Calculated properties

[r²SCAN] W2TiVO8 [Imm2], neutral native oxygen interstitial, calculated in a cell of 36 atoms (remark: doubtful): largest spin moment on one atom = 1.659 μB
[BEEF-vdW] Ti2Mo [I4/mmm], hafnium on the titanium site, 1/18 substitution: density of states within about 0.4 eV of the Fermi level = 1.520 states/eV per atom
[MS-B86bl] Fe3SnGe(10-11) surface [R-3m], d_slab = 17.0 Å: density of states within about 0.2 eV of the Fermi level = 0.526 states/eV per atom, spin polarisation near the Fermi level = 5.45 %, largest spin moment on one atom = 2.389 μB
[r²SCAN] InAl4P5 [Cm], selenium on the phosphorus site (site 2 of 5), 10% Se doping: lattice constant a = 13.04 Å, lattice constant b = 3.952 Å, lattice constant c = 9.662 Å, mean distance from the doped site to its 4 nearest neighbours = 2.543 Å, change in volume per atom = 0.763 %
[GGA-PBEsol] HfCr3C2N2 [P-1] (remark: doubtful: it relaxed to a cell whose proportions differ from the given one's by over 8%): calculated band gap = 0.00 eV
[HSE06] FeCo5Zn2(100) surface [I4/mmm], d_slab = 3.9 Å (remark: doubtful: the cells may be in different spin or electronic states, so their differences needn't come from the stated change): density of states within about 0.2 eV of the Fermi level = 0.297 states/eV per atom, spin polarisation near the Fermi level = 15.95 %, largest spin moment on one atom = 3.323 μB
[r²SCAN+SOC] Sr2MgZn [R3m], (11-20) surface, 9.5 Å film (remark: doubtful: it includes the strain energy of another functional's geometry): surface energy = 0.54 J/m²
[r²SCAN+rVV10] ZrSnS4 [Pmn21], bismuth on the tin site, 1/4 substitution: lattice constant a = 3.689 Å, lattice constant b = 6.478 Å, lattice constant c = 11.81 Å, mean distance from the doped site to its 6 nearest neighbours = 2.692 Å, change in volume per atom = 1.099 %
[MS-B86bl] Au2SnSb [R3m]: density of states within about 0.2 eV of the Fermi level = 0.441 states/eV per atom, mean Fermi velocity = 9.784 10⁵ m/s
[BLYP] TaIr2Cu [I4/mmm]: density of states within about 0.4 eV of the Fermi level = 0.545 states/eV per atom
[HSE06] Mg2GaAl2 [P2/m], (001) surface, 13.8 Å film (remark: doubtful: it includes the strain energy of another functional's geometry): surface energy = 0.94 J/m²
[r²SCAN] Ca3HfZr2N6 [C2/m], arsenic on the nitrogen site (next to 3 Ca, 2 Hf and 1 Zr), 1/18 substitution: substitution energy = 3.47 eV